| formula | symmetry | case | functional | remark | result |
|---|---|---|---|---|---|
| ordered Mg0.5Zn0.5O | #26 | Pt on the Mg site (Pt(Mg)), alloy with an ordered atomic arrangement | HSE | - | shortest Pt–O bond length, q = -1 2.02 Å; Pt displacement from the ideal lattice site, charge state -1 0.73 Å; shortest Pt–O bond length, q = -2 2.03 Å; Pt displacement from the ideal lattice site, charge state -2 0.94 Å |
| ordered Hf0.5Zr0.5O2 | #65 | Pt on the Zr site (Pt(Zr)) | DD-RSH-CAM | - | shortest Pt–O bond length, q = -2 2.20 Å; Pt displacement from the ideal lattice site, charge state -2 0.00 Å; shortest Pt–O bond length, q = -4 1.97 Å; Pt displacement from the ideal lattice site, charge state -4 1.33 Å |
| ZrSiO4 | #141 | Pt on the Zr site (Pt(Zr)) | r²SCAN | this charge state isn't settled | shortest Pt–O bond length, q = -2 2.10 Å; Pt displacement from the ideal lattice site, charge state -2 0.01 Å; shortest Pt–O bond length, q = -3 2.13 Å; Pt displacement from the ideal lattice site, charge state -3 0.57 Å; shortest Pt–O bond length, q = -4 2.07 Å; Pt displacement from the ideal lattice site, charge state -4 0.76 Å |
| rhombohedral perovskite LaAlO3 | - | Pt on the La site (Pt(La)) | HSE | - | shortest Pt–O bond length, q = +3 1.96 Å; Pt displacement from the ideal lattice site, charge state +3 0.90 Å; shortest Pt–O bond length, q = +1 1.89 Å; Pt displacement from the ideal lattice site, charge state +1 0.96 Å; shortest Pt–O bond length, q = 0 2.04 Å; Pt displacement from the ideal lattice site, charge state 0 0.91 Å |
| ferroelectric LiTaO3 | - | Pt on the Li site (Pt(Li)) | HSE | - | shortest Pt–O bond length, q = +3 1.99 Å; Pt displacement from the ideal lattice site, charge state +3 0.31 Å; shortest Pt–O bond length, q = +1 2.04 Å; Pt displacement from the ideal lattice site, charge state +1 0.27 Å; shortest Pt–O bond length, q = -1 1.99 Å; Pt displacement from the ideal lattice site, charge state -1 0.84 Å |